DFT results

1. rhombohedral yttrium sesquioxide [R-3c, no. 167], keeping the In<sub>2</sub>O<sub>3</sub> lattice: vdW-DF-cx calculated smallest direct gap 5.037 eV; vs measured: unstrained Y2O3 (Ia-3): band gap 5.6 eV (approximate)
2. orthorhombic hafnium disilicide [Fddd, no. 70], keeping the VSi<sub>2</sub> lattice: DFT (r2SCAN) density of states within about 0.2 eV of the Fermi level 0.246 states/eV per atom